Relaxed structures from a DFT study of Cu on Si's site at the Si core of the Frank partial of vacancy type in SiC (P63mc)

They can include metastable forms and reference structures, such as a clean host or a free molecule. Learned potentials proposed many of the starting structures, and made any amorphous part.

The defect in the perfect supercell (C384CuSi383, charge -1, net moment 2 μB), relaxed in r2SCAN:
768
Lattice="15.992 -20.1532 0 15.992 20.1532 0 0 0 12.3107" pbc="T T T"
Si 17.766 -17.63 0.003
C 17.769 -15.731 -0.001
C 10.661 -13.227 0
C 15.992 -13.222 -0.001
C 21.324 -13.224 -0.001
Si 14.215 -12.595 0
Si 19.546 -12.595 0
C 8.884 -10.703 0
C 14.215 -10.699 0
C 19.547 -10.699 0
Si 10.661 -10.078 0
Si 15.992 -10.077 0
Si 21.324 -10.078 0
C 10.661 -8.189 0
C 15.992 -8.188 0
C 21.323 -8.189 0
Si 7.106 -7.56 0
Si 12.438 -7.558 0
Si 17.769 -7.558 0
Si 23.101 -7.558 0
C 7.109 -5.666 -0.001
C 12.438 -5.663 0
C 17.769 -5.663 0
C 23.1 -5.664 0
Si 5.328 -5.042 0.004
Si 10.66 -5.04 0
Si 15.992 -5.04 0
Si 21.325 -5.04 0
Si 26.658 -5.04 0.001
C 10.662 -3.152 0
C 15.992 -3.152 0
C 21.323 -3.152 0
C 26.653 -3.151 0.001
Si 3.542 -2.522 0.009
Si 8.882 -2.521 0
Si 14.215 -2.521 0
Si 19.547 -2.521 0
Si 24.88 -2.521 0
C 3.55 -0.624 0.003
C 8.884 -0.626 0
C 14.215 -0.627 0
C 19.546 -0.627 0
C 24.878 -0.626 0
C 30.21 -0.621 0
Si 0.01 0.016 0.018
Si 5.321 -0.004 0.002
Si 10.659 -0.003 0
Si 15.992 -0.003 0
Si 21.324 -0.003 0
Si 26.658 -0.003 0.001
C 5.332 1.889 0
C 10.661 1.886 0
C 15.992 1.885 0
C 21.323 1.885 0
C 26.654 1.888 0
Si 7.105 2.517 0
Si 12.437 2.516 0
Si 17.769 2.516 0
Si 23.102 2.516 0
Si 28.434 2.518 0
C 7.109 4.413 0
C 12.438 4.41 0
C 17.769 4.41 0
C 23.1 4.411 0
C 28.431 4.416 -0.001
Si 5.331 5.039 0
Si 10.661 5.035 0
Si 15.992 5.034 0
Si 21.324 5.034 0
Si 26.655 5.036 0
C 10.661 6.923 0
C 15.992 6.921 0
C 21.323 6.922 0
Si 8.884 7.556 0
Si 14.215 7.553 0
Si 19.546 7.553 0
Si 24.877 7.555 0
C 14.215 9.446 0
C 19.547 9.445 0
C 8.885 9.45 0
Si 10.662 10.074 0
Si 15.993 10.071 0.001
Si 21.323 10.071 -0.001
C 10.662 11.962 0
C 15.992 11.954 0
Si 12.441 12.594 0.001
Si 17.77 12.59 0
C 12.44 14.487 0.001
C 17.771 14.475 -0.001
Si 15.995 15.108 0.002
Si 14.229 17.636 0.006
Si 15.108 -17.629 1.538
C 15.103 -15.73 1.539
Si 13.328 -15.114 1.539
Si 18.658 -15.114 1.539
C 13.326 -13.224 1.539
C 18.658 -13.223 1.539
Si 11.55 -12.596 1.539
Si 16.881 -12.595 1.539
C 11.549 -10.701 1.539
C 16.881 -10.699 1.539
C 22.212 -10.701 1.539
Si 7.995 -10.079 1.539
Si 13.326 -10.077 1.539
Si 18.658 -10.077 1.539
C 7.996 -8.192 1.539
C 13.327 -8.188 1.539
C 18.658 -8.188 1.539
C 23.989 -8.19 1.539
Si 9.772 -7.559 1.539
Si 15.103 -7.558 1.539
Si 20.435 -7.558 1.539
Si 25.767 -7.558 1.539
C 9.773 -5.664 1.539
C 15.104 -5.663 1.539
C 20.435 -5.663 1.539
C 25.766 -5.664 1.539
Si 7.994 -5.041 1.539
Si 13.326 -5.04 1.539
Si 18.658 -5.04 1.539
Si 23.991 -5.04 1.539
C 2.762 -3.218 1.54
C 7.997 -3.152 1.539
C 13.327 -3.152 1.539
C 18.658 -3.152 1.539
C 23.988 -3.152 1.539
C 29.319 -3.152 1.539
Si 6.214 -2.522 1.539
Si 11.549 -2.521 1.539
Si 16.881 -2.521 1.539
Si 22.213 -2.521 1.539
Si 27.549 -2.52 1.539
C 6.218 -0.626 1.539
C 11.55 -0.626 1.539
C 16.881 -0.627 1.539
C 22.212 -0.626 1.539
C 27.544 -0.624 1.539
C 0.882 -0.481 1.536
Si 2.639 0.012 1.538
Si 7.991 -0.004 1.539
Si 13.325 -0.003 1.539
Si 18.658 -0.003 1.539
Si 23.991 -0.003 1.539
Si 29.329 -0.003 1.539
C 2.68 1.913 1.539
C 7.996 1.887 1.539
C 13.327 1.885 1.539
C 18.658 1.885 1.539
C 23.989 1.886 1.539
C 29.32 1.891 1.539
Si 4.443 2.527 1.539
Si 9.771 2.516 1.539
Si 15.103 2.516 1.539
Si 20.435 2.516 1.539
Si 25.768 2.517 1.539
C 4.448 4.424 1.539
C 9.773 4.411 1.539
C 15.103 4.41 1.539
C 20.435 4.41 1.539
C 25.766 4.413 1.539
Si 7.995 5.036 1.539
Si 13.326 5.034 1.539
Si 18.658 5.034 1.539
Si 23.99 5.035 1.539
C 7.996 6.925 1.539
C 13.326 6.922 1.539
C 18.658 6.921 1.539
C 23.988 6.924 1.539
Si 6.219 7.557 1.539
Si 11.55 7.554 1.539
Si 16.881 7.553 1.539
Si 22.212 7.554 1.539
C 11.549 9.448 1.539
C 16.881 9.444 1.539
C 22.212 9.447 1.539
Si 7.997 10.075 1.539
Si 13.327 10.072 1.539
Si 18.658 10.071 1.539
C 13.326 11.957 1.539
C 18.66 11.954 1.539
Si 15.105 12.591 1.539
Si 20.439 12.585 1.539
C 15.104 14.476 1.54
C 20.446 14.465 1.539
Si 13.335 15.114 1.539
Si 18.659 15.104 1.54
Cu 16.889 17.686 1.542
C 15.983 -18.238 3.092
Si 17.766 -17.63 3.075
C 17.769 -15.731 3.079
Si 15.991 -15.114 3.079
C 10.661 -13.227 3.078
C 15.992 -13.222 3.078
C 21.324 -13.224 3.079
Si 14.215 -12.595 3.078
Si 19.546 -12.595 3.078
C 8.884 -10.703 3.078
C 14.215 -10.699 3.078
C 19.547 -10.699 3.078
Si 10.661 -10.078 3.078
Si 15.992 -10.077 3.078
Si 21.324 -10.078 3.078
C 10.661 -8.189 3.078
C 15.992 -8.188 3.078
C 21.323 -8.189 3.078
Si 7.106 -7.56 3.078
Si 12.438 -7.558 3.078
Si 17.769 -7.558 3.078
Si 23.101 -7.558 3.078
C 7.109 -5.666 3.079
C 12.438 -5.663 3.078
C 17.769 -5.663 3.078
C 23.1 -5.664 3.078
Si 5.328 -5.042 3.075
Si 10.66 -5.04 3.078
Si 15.992 -5.04 3.078
Si 21.325 -5.04 3.078
Si 26.658 -5.04 3.078
C 5.338 -3.153 3.083
C 10.662 -3.152 3.078
C 15.992 -3.152 3.078
C 21.323 -3.152 3.078
C 26.653 -3.151 3.078
Si 3.542 -2.523 3.07
Si 8.882 -2.521 3.078
Si 14.215 -2.521 3.078
Si 19.547 -2.521 3.078
Si 24.88 -2.521 3.078
C 3.55 -0.624 3.074
C 8.884 -0.626 3.078
C 14.215 -0.627 3.078
C 19.546 -0.627 3.078
C 24.878 -0.626 3.078
C 30.21 -0.622 3.078
Si 0.011 0.014 3.057
Si 5.321 -0.004 3.075
Si 10.659 -0.003 3.078
Si 15.992 -0.003 3.078
Si 21.324 -0.003 3.078
Si 26.658 -0.003 3.077
C 5.332 1.889 3.078
C 10.661 1.886 3.078
C 15.992 1.885 3.078
C 21.323 1.885 3.078
C 26.654 1.888 3.078
Si 7.105 2.517 3.078
Si 12.437 2.516 3.078
Si 17.769 2.516 3.078
Si 23.102 2.516 3.078
Si 28.434 2.518 3.077
C 7.109 4.413 3.078
C 12.438 4.41 3.078
C 17.769 4.41 3.078
C 23.1 4.411 3.078
C 28.431 4.416 3.078
Si 5.331 5.039 3.078
Si 10.661 5.035 3.078
Si 15.992 5.034 3.078
Si 21.324 5.034 3.078
Si 26.655 5.036 3.078
C 10.661 6.923 3.078
C 15.992 6.921 3.078
C 21.323 6.922 3.078
Si 8.884 7.556 3.078
Si 14.215 7.553 3.078
Si 19.546 7.553 3.078
Si 24.877 7.555 3.078
C 14.215 9.446 3.078
C 19.547 9.445 3.079
C 8.885 9.45 3.078
Si 10.662 10.074 3.078
Si 15.993 10.071 3.078
Si 21.323 10.071 3.079
C 10.662 11.962 3.078
C 15.992 11.954 3.079
C 21.325 11.955 3.081
Si 12.441 12.594 3.078
Si 17.77 12.59 3.079
C 12.44 14.487 3.078
C 17.771 14.474 3.08
Si 15.995 15.106 3.078
Si 14.229 17.634 3.072
C 15.946 16.941 3.161
Si 15.103 -17.624 4.619
C 15.1 -15.728 4.622
Si 13.326 -15.113 4.618
Si 18.657 -15.115 4.616
C 13.325 -13.223 4.617
C 18.658 -13.224 4.617
Si 11.55 -12.596 4.617
Si 16.881 -12.595 4.617
C 11.549 -10.701 4.617
C 16.881 -10.699 4.617
C 22.212 -10.701 4.617
Si 7.996 -10.079 4.617
Si 13.326 -10.077 4.617
Si 18.658 -10.077 4.617
C 7.997 -8.191 4.617
C 13.327 -8.188 4.617
C 18.658 -8.188 4.617
C 23.989 -8.19 4.617
Si 9.772 -7.558 4.617
Si 15.103 -7.558 4.617
Si 20.435 -7.558 4.617
Si 25.767 -7.559 4.617
C 9.774 -5.664 4.617
C 15.104 -5.663 4.617
C 20.435 -5.663 4.617
C 25.766 -5.664 4.617
Si 7.995 -5.04 4.617
Si 13.326 -5.04 4.617
Si 18.658 -5.04 4.617
Si 23.991 -5.04 4.617
C 2.667 -3.153 4.618
C 7.999 -3.152 4.618
C 13.327 -3.152 4.617
C 18.658 -3.152 4.617
C 23.988 -3.152 4.617
C 29.312 -3.153 4.62
Si 6.218 -2.521 4.617
Si 11.549 -2.521 4.617
Si 16.881 -2.521 4.617
Si 22.213 -2.521 4.617
Si 27.544 -2.521 4.617
C 0.886 -0.622 4.612
C 6.218 -0.625 4.616
C 11.55 -0.626 4.617
C 16.881 -0.627 4.617
C 22.212 -0.626 4.617
C 27.543 -0.625 4.617
Si 2.66 -0.005 4.609
Si 7.992 -0.003 4.616
Si 13.326 -0.003 4.617
Si 18.658 -0.003 4.617
Si 23.991 -0.003 4.616
Si 29.326 -0.003 4.612
C 2.664 1.89 4.615
C 7.996 1.887 4.617
C 13.327 1.885 4.617
C 18.658 1.885 4.617
C 23.989 1.886 4.617
C 29.318 1.89 4.618
Si 4.439 2.517 4.615
Si 9.771 2.516 4.617
Si 15.103 2.516 4.617
Si 20.435 2.516 4.617
Si 25.767 2.517 4.616
C 4.442 4.415 4.616
C 9.773 4.412 4.617
C 15.104 4.41 4.617
C 20.435 4.41 4.617
C 25.765 4.412 4.617
Si 7.995 5.035 4.617
Si 13.326 5.034 4.617
Si 18.658 5.034 4.617
Si 23.989 5.035 4.617
C 7.996 6.925 4.617
C 13.326 6.922 4.617
C 18.658 6.921 4.617
C 23.988 6.924 4.617
Si 6.22 7.557 4.617
Si 11.549 7.554 4.617
Si 16.881 7.553 4.617
Si 22.212 7.554 4.617
C 11.549 9.447 4.617
C 16.881 9.445 4.617
C 22.212 9.447 4.618
Si 7.997 10.075 4.617
Si 13.326 10.071 4.617
Si 18.658 10.072 4.617
C 13.325 11.955 4.617
C 18.659 11.956 4.618
Si 15.103 12.586 4.62
Si 20.433 12.593 4.616
C 15.1 14.467 4.625
C 20.434 14.486 4.617
Si 13.333 15.112 4.617
Si 18.654 15.113 4.612
Si 16.88 17.634 4.604
Si 0.003 -0.003 6.149
C 15.991 -18.262 6.156
Si 17.768 -17.636 6.154
C 17.768 -15.737 6.155
Si 15.991 -15.113 6.156
C 10.661 -13.227 6.156
C 15.993 -13.222 6.156
C 21.323 -13.227 6.156
Si 14.216 -12.595 6.155
Si 19.546 -12.596 6.156
C 8.885 -10.703 6.156
C 14.215 -10.699 6.156
C 19.547 -10.7 6.156
Si 10.661 -10.078 6.156
Si 15.992 -10.077 6.155
Si 21.324 -10.078 6.156
C 10.662 -8.189 6.156
C 15.992 -8.188 6.155
C 21.323 -8.189 6.156
Si 7.106 -7.559 6.156
Si 12.438 -7.558 6.156
Si 17.769 -7.558 6.155
Si 23.101 -7.558 6.155
C 7.108 -5.665 6.156
C 12.439 -5.664 6.156
C 17.769 -5.663 6.155
C 23.1 -5.664 6.155
Si 5.328 -5.04 6.154
Si 10.661 -5.04 6.156
Si 15.992 -5.04 6.155
Si 21.324 -5.04 6.155
Si 26.656 -5.04 6.156
C 5.331 -3.152 6.156
C 10.662 -3.152 6.156
C 15.992 -3.152 6.155
C 21.323 -3.152 6.155
C 26.651 -3.152 6.157
Si 3.55 -2.521 6.153
Si 8.884 -2.521 6.156
Si 14.215 -2.521 6.155
Si 19.547 -2.521 6.155
Si 24.878 -2.521 6.156
C 3.552 -0.624 6.154
C 8.884 -0.626 6.156
C 14.215 -0.627 6.155
C 19.546 -0.627 6.155
C 24.877 -0.626 6.156
C 30.208 -0.625 6.155
Si 5.327 -0.003 6.154
Si 10.659 -0.003 6.155
Si 15.992 -0.003 6.155
Si 21.324 -0.003 6.155
Si 26.657 -0.003 6.155
C 5.33 1.888 6.155
C 10.661 1.886 6.156
C 15.992 1.885 6.156
C 21.323 1.885 6.155
C 26.653 1.887 6.156
Si 7.105 2.517 6.155
Si 12.437 2.516 6.156
Si 17.769 2.516 6.156
Si 23.101 2.516 6.155
Si 28.432 2.517 6.155
C 7.107 4.413 6.155
C 12.438 4.41 6.156
C 17.769 4.41 6.156
C 23.1 4.411 6.155
C 28.429 4.415 6.156
Si 5.329 5.036 6.155
Si 10.661 5.035 6.156
Si 15.992 5.034 6.156
Si 21.323 5.034 6.156
Si 26.654 5.036 6.156
C 10.661 6.923 6.156
C 15.992 6.921 6.156
C 21.323 6.922 6.156
Si 8.884 7.556 6.156
Si 14.215 7.554 6.156
Si 19.546 7.554 6.156
Si 24.877 7.556 6.156
C 14.216 9.446 6.156
C 19.547 9.447 6.156
C 8.885 9.45 6.156
Si 10.662 10.074 6.156
Si 15.994 10.071 6.157
Si 21.323 10.074 6.156
C 10.662 11.962 6.156
C 15.994 11.954 6.158
C 21.323 11.961 6.156
Si 12.44 12.594 6.155
Si 17.769 12.593 6.155
C 12.438 14.487 6.156
C 17.769 14.486 6.155
Si 15.991 15.112 6.152
C 15.993 17.001 6.161
Si 14.218 17.631 6.153
Si 15.106 -17.635 7.694
C 15.103 -15.737 7.694
Si 13.327 -15.116 7.694
Si 18.656 -15.116 7.694
C 13.327 -13.226 7.694
C 18.658 -13.225 7.694
Si 11.55 -12.597 7.694
Si 16.882 -12.594 7.694
C 11.55 -10.701 7.694
C 16.882 -10.698 7.694
C 22.212 -10.701 7.694
Si 7.996 -10.079 7.695
Si 13.327 -10.077 7.694
Si 18.658 -10.077 7.694
C 7.996 -8.191 7.695
C 13.327 -8.188 7.694
C 18.658 -8.188 7.694
C 23.988 -8.19 7.695
Si 9.772 -7.558 7.694
Si 15.104 -7.558 7.694
Si 20.435 -7.558 7.694
Si 25.767 -7.559 7.695
C 9.773 -5.664 7.695
C 15.104 -5.663 7.694
C 20.435 -5.663 7.694
C 25.765 -5.665 7.695
Si 7.994 -5.04 7.695
Si 13.326 -5.04 7.694
Si 18.658 -5.04 7.694
Si 23.99 -5.04 7.695
C 2.667 -3.151 7.695
C 7.996 -3.152 7.695
C 13.328 -3.152 7.694
C 18.658 -3.152 7.694
C 23.987 -3.152 7.694
C 29.319 -3.152 7.695
Si 6.216 -2.521 7.695
Si 11.55 -2.521 7.694
Si 16.881 -2.521 7.694
Si 22.212 -2.521 7.694
Si 27.545 -2.521 7.694
C 0.887 -0.623 7.694
C 6.218 -0.625 7.694
C 11.55 -0.626 7.694
C 16.881 -0.627 7.694
C 22.211 -0.626 7.694
C 27.542 -0.626 7.694
Si 2.664 -0.003 7.694
Si 7.993 -0.003 7.694
Si 13.326 -0.003 7.694
Si 18.658 -0.003 7.694
Si 23.99 -0.003 7.694
Si 29.323 -0.003 7.694
C 2.664 1.889 7.694
C 7.995 1.887 7.694
C 13.327 1.885 7.694
C 18.658 1.885 7.694
C 23.988 1.886 7.694
C 29.318 1.889 7.694
Si 4.44 2.517 7.694
Si 9.771 2.516 7.694
Si 15.103 2.516 7.694
Si 20.435 2.516 7.694
Si 25.766 2.517 7.694
C 4.442 4.414 7.694
C 9.773 4.411 7.694
C 15.103 4.41 7.695
C 20.435 4.41 7.694
C 25.764 4.413 7.694
Si 7.995 5.035 7.694
Si 13.326 5.034 7.694
Si 18.658 5.034 7.694
Si 23.989 5.035 7.694
C 7.996 6.925 7.694
C 13.327 6.922 7.695
C 18.658 6.921 7.695
C 23.988 6.924 7.694
Si 6.219 7.556 7.694
Si 11.55 7.555 7.694
Si 16.881 7.553 7.695
Si 22.212 7.555 7.695
C 11.55 9.449 7.695
C 16.882 9.444 7.695
C 22.212 9.449 7.695
Si 7.997 10.075 7.694
Si 13.328 10.073 7.695
Si 18.658 10.073 7.695
C 13.327 11.96 7.695
C 18.658 11.96 7.695
Si 15.106 12.593 7.695
Si 20.433 12.594 7.695
C 15.105 14.486 7.695
C 20.434 14.488 7.695
Si 13.329 15.113 7.695
Si 18.655 15.114 7.695
Si 16.881 17.633 7.695
C 15.991 -18.262 9.232
Si 17.768 -17.635 9.235
C 17.768 -15.737 9.233
Si 15.991 -15.113 9.232
C 10.661 -13.227 9.233
C 15.993 -13.222 9.232
C 21.323 -13.227 9.233
Si 14.216 -12.595 9.233
Si 19.546 -12.596 9.233
C 8.885 -10.703 9.233
C 14.215 -10.699 9.233
C 19.547 -10.7 9.233
Si 10.661 -10.078 9.233
Si 15.992 -10.077 9.233
Si 21.323 -10.078 9.233
C 10.662 -8.189 9.233
C 15.992 -8.188 9.233
C 21.323 -8.189 9.233
Si 7.106 -7.559 9.233
Si 12.438 -7.558 9.233
Si 17.769 -7.558 9.233
Si 23.101 -7.558 9.233
C 7.108 -5.665 9.233
C 12.439 -5.664 9.233
C 17.769 -5.663 9.233
C 23.1 -5.664 9.233
Si 5.328 -5.04 9.235
Si 10.661 -5.04 9.233
Si 15.992 -5.04 9.233
Si 21.324 -5.04 9.233
Si 26.656 -5.04 9.233
C 5.331 -3.152 9.233
C 10.662 -3.152 9.233
C 15.992 -3.152 9.233
C 21.323 -3.152 9.233
C 26.651 -3.152 9.232
Si 3.55 -2.521 9.236
Si 8.884 -2.521 9.233
Si 14.215 -2.521 9.233
Si 19.547 -2.521 9.233
Si 24.878 -2.521 9.233
C 3.552 -0.624 9.234
C 8.884 -0.626 9.233
C 14.215 -0.627 9.233
C 19.546 -0.627 9.233
C 24.877 -0.626 9.233
C 30.207 -0.625 9.233
Si 0.003 -0.002 9.238
Si 5.327 -0.003 9.234
Si 10.659 -0.003 9.233
Si 15.992 -0.003 9.233
Si 21.324 -0.003 9.233
Si 26.657 -0.003 9.233
C 5.33 1.888 9.233
C 10.661 1.886 9.233
C 15.992 1.885 9.233
C 21.323 1.885 9.233
C 26.653 1.887 9.232
Si 7.105 2.517 9.233
Si 12.437 2.516 9.233
Si 17.769 2.516 9.233
Si 23.101 2.516 9.233
Si 28.432 2.518 9.233
C 7.107 4.413 9.233
C 12.438 4.41 9.233
C 17.769 4.41 9.233
C 23.1 4.411 9.233
C 28.429 4.415 9.232
Si 5.329 5.036 9.233
Si 10.661 5.035 9.233
Si 15.992 5.034 9.233
Si 21.323 5.034 9.233
Si 26.654 5.036 9.233
C 10.661 6.923 9.233
C 15.992 6.921 9.233
C 21.323 6.922 9.233
Si 8.885 7.556 9.233
Si 14.215 7.554 9.233
Si 19.546 7.554 9.233
Si 24.877 7.556 9.233
C 14.215 9.447 9.233
C 19.547 9.447 9.233
C 8.885 9.45 9.233
Si 10.662 10.074 9.233
Si 15.994 10.071 9.233
Si 21.323 10.074 9.233
C 10.662 11.962 9.233
C 15.994 11.955 9.232
C 21.323 11.961 9.233
Si 12.44 12.594 9.234
Si 17.769 12.593 9.234
C 12.438 14.487 9.233
C 17.769 14.486 9.234
Si 15.991 15.112 9.237
C 15.993 17.001 9.228
Si 14.218 17.632 9.236
Si 15.103 -17.624 10.769
C 15.1 -15.728 10.766
Si 13.326 -15.113 10.77
Si 18.657 -15.115 10.772
C 13.325 -13.223 10.772
C 18.658 -13.224 10.771
Si 11.55 -12.596 10.772
Si 16.881 -12.595 10.772
C 11.549 -10.7 10.772
C 16.881 -10.699 10.772
C 22.212 -10.701 10.772
Si 7.996 -10.079 10.772
Si 13.326 -10.077 10.772
Si 18.658 -10.077 10.772
C 7.997 -8.191 10.772
C 13.327 -8.188 10.772
C 18.658 -8.188 10.772
C 23.989 -8.19 10.772
Si 9.772 -7.558 10.772
Si 15.104 -7.558 10.772
Si 20.435 -7.558 10.772
Si 25.767 -7.558 10.772
C 9.774 -5.664 10.772
C 15.104 -5.663 10.772
C 20.435 -5.663 10.772
C 25.766 -5.664 10.772
Si 7.995 -5.04 10.772
Si 13.326 -5.04 10.772
Si 18.658 -5.04 10.772
Si 23.991 -5.04 10.772
C 2.666 -3.153 10.771
C 7.999 -3.152 10.771
C 13.327 -3.152 10.772
C 18.658 -3.152 10.772
C 23.988 -3.152 10.772
C 29.312 -3.152 10.769
Si 6.218 -2.521 10.772
Si 11.549 -2.521 10.772
Si 16.881 -2.521 10.772
Si 22.213 -2.521 10.772
Si 27.544 -2.52 10.772
C 0.886 -0.621 10.775
C 6.218 -0.625 10.773
C 11.55 -0.626 10.772
C 16.881 -0.627 10.772
C 22.212 -0.626 10.772
C 27.542 -0.625 10.771
Si 2.66 -0.004 10.779
Si 7.992 -0.003 10.772
Si 13.326 -0.003 10.772
Si 18.658 -0.003 10.772
Si 23.991 -0.003 10.772
Si 29.325 -0.002 10.776
C 2.664 1.89 10.773
C 7.996 1.887 10.772
C 13.327 1.885 10.772
C 18.658 1.885 10.772
C 23.989 1.886 10.772
C 29.318 1.891 10.77
Si 4.439 2.517 10.774
Si 9.771 2.516 10.772
Si 15.103 2.516 10.772
Si 20.435 2.516 10.772
Si 25.767 2.517 10.772
C 4.443 4.415 10.772
C 9.773 4.412 10.772
C 15.104 4.41 10.772
C 20.435 4.41 10.772
C 25.765 4.413 10.772
Si 7.995 5.036 10.772
Si 13.326 5.034 10.772
Si 18.658 5.034 10.772
Si 23.989 5.035 10.772
C 7.996 6.925 10.772
C 13.326 6.922 10.772
C 18.658 6.921 10.772
C 23.988 6.924 10.772
Si 6.22 7.557 10.771
Si 11.55 7.554 10.772
Si 16.881 7.553 10.772
Si 22.212 7.554 10.772
C 11.549 9.447 10.772
C 16.881 9.445 10.772
C 22.212 9.447 10.771
Si 7.997 10.075 10.772
Si 13.326 10.072 10.772
Si 18.658 10.072 10.772
C 13.325 11.956 10.772
C 18.659 11.957 10.771
Si 15.103 12.587 10.769
Si 20.433 12.593 10.773
C 15.1 14.468 10.766
C 20.434 14.486 10.773
Si 13.333 15.112 10.773
Si 18.654 15.114 10.777
Si 16.88 17.635 10.785
C 15.945 16.944 12.228
C 15.983 -18.237 12.295
Si 15.991 -15.114 12.309
C 5.338 -3.153 12.307
C 21.325 11.955 12.308
